* HfSi5C6 (R3), -3% biaxial strain in the (0001) plane: GGA-PBEsol strain energy E$_{s}$ 31.21 meV atom⁻¹, direction-averaged in-plane stress σ$_{ip}$ (positive for tension) -15.29 GPa